Computed values

When Sc3Ni2Ag in P4/mmm is calculated with DFT (r2SCAN), the Re(ε) at 633 nm is -1.3 and the dielectric loss factor ε″ at 633 nm wavelength is 6.2. We ran DFT (r2SCAN) on YTh3P4 in Pm-3m and found that its Re(ε) at 633 nm is 5.0 and its dielectric loss factor ε″ at 633 nm wavelength is 2.9. When In<sub>5</sub>RhHo in P4/mmm is calculated with DFT (r2SCAN), the Re(ε) at 633 nm is -1.2 and the dielectric loss factor ε″ at 633 nm wavelength is 25. We ran DFT (r2SCAN) on RuMoHf<sub>2</sub> in P4/mmm and found that its Re(ε) at 633 nm is 2.6 and its dielectric loss factor ε″ at 633 nm wavelength is 20. When AlCoPa in P-62m is calculated with DFT (r2SCAN), the Re(ε) at 633 nm is 9.8 and the dielectric loss factor ε″ at 633 nm wavelength is 30. We ran DFT (r2SCAN) on PdCaSr<sub>2</sub>Ba in P4/mmm and found that its Re(ε) at 633 nm is -4.2 and its dielectric loss factor ε″ at 633 nm wavelength is 8.0. When Ba<sub>2</sub>Ge<sub>2</sub>Bi in Cmmm is calculated with r2SCAN+rVV10, the Re(ε) at 633 nm is 3.8 and the dielectric loss factor ε″ at 633 nm wavelength is 13. When Pt<sub>3</sub>Nb<sub>2</sub> in Immm is calculated with DFT (r2SCAN), the Re(ε) at 633 nm is 1.8 and the dielectric loss factor ε″ at 633 nm wavelength is 22. We ran DFT (r2SCAN) on IrNiMo in P2<sub>1</sub>/m and found that its Re(ε) at 633 nm is 2.7 and its dielectric loss factor ε″ at 633 nm wavelength is 41. We ran r2SCAN+rVV10 on Y<sub>3</sub>Sb<sub>2</sub>S in Immm and found that its Re(ε) at 633 nm is 8.6 and its dielectric loss factor ε″ at 633 nm wavelength is 6.7. We ran DFT (r2SCAN) on Ir<sub>5</sub>MgSc<sub>2</sub>B<sub>2</sub> in P4/mbm and found that its Re(ε) at 633 nm is 11 and its dielectric loss factor ε″ at 633 nm wavelength is 24. When Sc4AsTe2S in P2/m is calculated with DFT (r2SCAN), the Re(ε) at 633 nm is 1.9 and the dielectric loss factor ε″ at 633 nm wavelength is 10. We ran DFT (r2SCAN) on BeLa<sub>2</sub>SiN in P2<sub>1</sub>/m and found that its Re(ε) at 633 nm is 4.9 and its dielectric loss factor ε″ at 633 nm wavelength is 11. When MgAg6Al2 in P42/mnm is calculated with DFT (r2SCAN), the Re(ε) at 633 nm is -11 and the dielectric loss factor ε″ at 633 nm wavelength is 17. We ran DFT (r2SCAN) on Al<sub>3</sub>Zn<sub>4</sub>PdLa<sub>2</sub> in P-4m2 and found that its Re(ε) at 633 nm is -6.0 and its dielectric loss factor ε″ at 633 nm wavelength is 21. We ran DFT (r2SCAN) on GaRuMg<sub>2</sub>Sr in P4/mmm and found that its Re(ε) at 633 nm is 6.6 and its dielectric loss factor ε″ at 633 nm wavelength is 12.